First-principles data

Task: estimate the MACE-MPA-0 (machine-learned potential) result for Pb₃ZnS₃Se (P3m1, No. 156).
Answer: atomic volume 31.7 Å^3/atom

Task: estimate the DFT-r2SCAN result for MnCo (Pmma, No. 51) (external pressure of 4 GPa) (remark: without LO-TO splitting).
Answer: maximum zone-center phonon frequency (no LO-TO splitting) 332 cm-1

Task: estimate the PBEsol+SOC result for CsCuC2 (P42/mmc) (+1.5% uniaxial strain along [110]).
Answer: theoretical electronic band gap 1.67 eV

Q: What does rev-vdW-DF2 give for trigonal Se (P3121) (+3.38% shear strain between [0001] and [1-100]) (remark: without LO-TO splitting)?
A: The maximum zone-center phonon frequency (no LO-TO splitting) is 208 cm-1.
In the lab, unstrained Se (trigonal selenium, P3121) shows a highest zone-centre phonon of 237 cm⁻¹ (single crystal, A1, Raman).

Task: estimate the DFT-PBEsol result for ScCu₄Zn (F-43m, No. 216) (remark: without LO-TO splitting).
Answer: maximum zone-center phonon frequency (no LO-TO splitting) 348 cm-1

Q: What does DFT-PBEsol give for PbCd5Te2S4 (P1)?
A: The effective mass of electrons is 0.23 mₑ.

Q: What does DFT-HSE06 give for ordered Ga₀.₅Al₀.₅O (R-3m, No. 166) (uniaxial strain ε = +1.2% along [1-100])?
A: The energy relative to the unstrained structure is 1.529 meV atom⁻¹ and the axial stress under uniaxial loading (tensile positive) is 3.938 GPa.

Q: What does DFT-r2SCAN give for AlTe (Fm-3m) (+0.75% uniaxial strain along [001]) (remark: without LO-TO splitting)?
A: The maximum zone-center phonon frequency (no LO-TO splitting) is 129 cm-1.

Q: What does DFT-r2SCAN give for ordered Mg₀.₄Hg₀.₄Zn₀.₂S (Cm, No. 8)?
A: The atomic volume is 23.2 Å^3/atom.

Task: estimate the WC result for MgAu₂S₄ (I4₁/a, No. 88).
Answer: ΔHf -0.42 eV atom⁻¹

Task: estimate the DFT-PBEsol result for Rb2PdTeSe (Imm2).
Answer: effective mass of electrons 0.49 mₑ

Task: estimate the r²SCAN+SOC result for Hf₂Nb₂Cu (I4/mmm, No. 139).
Answer: atomic volume 18.2 Å^3/atom

Task: estimate the HISS result for InB₂P₂Sb (P3m1, No. 156) (remark: doubtful).
Answer: theoretical lowest direct bandgap 0.634 eV

Task: estimate the optB86b-vdW result for ordered Ba₀.₅Ca₀.₅F₂ (I4₁/amd, No. 141) (using the SrCaF₄ cell parameters).
Answer: theoretical lowest direct bandgap 7.396 eV

Task: estimate the DFT-r2SCAN result for B₃PAsSb (Cm, No. 8) (remark: without LO-TO splitting).
Answer: maximum zone-center phonon frequency (no LO-TO splitting) 763 cm-1

Q: What does DFT (LDA) give for GaGeO₃ (P-31m, No. 162) (remark: without LO-TO splitting)?
A: The maximum zone-center phonon frequency (no LO-TO splitting) is 776 cm-1.

Q: What does mBEEF give for V3Mo2 (R-3m) (at 12 GPa)?
A: The atomic volume is 13.3 Å^3/atom.

Task: estimate the DFT-HSE06 result for Na2PtSe2 (Cmc21) (+2.4% uniaxial strain along [010], other dimensions held).
Answer: mean NN distance 2.689 angstrom, shortest Pt–neighbor distance in the first coordination shell 2.472 angstrom and longest Pt–X distance (X = first-shell neighbor) 2.475 angstrom

Q: What does SCAN give for BaPt₂Zn₄ (I4/mmm, No. 139)?
A: The atomic volume is 17.0 Å^3/atom.

Task: estimate the DFT-r2SCAN result for ordered Sc₀.₇₅In₀.₂₅N (I4/mmm, No. 139) (external pressure of 1.5 GPa).
Answer: change in cell volume -0.717 %

Task: estimate the rMS-RPBEl result for TaMo₅ (Cmmm, No. 65) (+1% biaxial strain parallel to (001)).
Answer: theoretical electronic band gap 0.00 eV

Task: estimate the DFT-r2SCAN result for Rb₂In₂PbSn (P4mm, No. 99).
Answer: ΔHf -0.31 eV atom⁻¹

Q: What does DFT-r2SCAN give for ordered InP₀.₂As₀.₈ (I-4m2, No. 119) (-1.2% biaxial strain parallel to (001))?
A: The energy relative to the unstrained structure is 2.097 meV atom⁻¹ and the average in-plane stress (σxx + σyy)/2 (tensile > 0) is -1.016 GPa.

Task: estimate the DFT-r2SCAN result for Ag₃NbS₂Te₂ (C2, No. 5).
Answer: hole effective mass (harmonic mean over directions) 0.739 mₑ, VRH shear modulus G 8.44 GPa, Young's modulus E in the Hill approximation 23.84 GPa, Poisson's ratio from the Hill-averaged bulk and shear moduli 0.412 and longitudinal wave velocity of the polycrystalline aggregate 3.192 km/s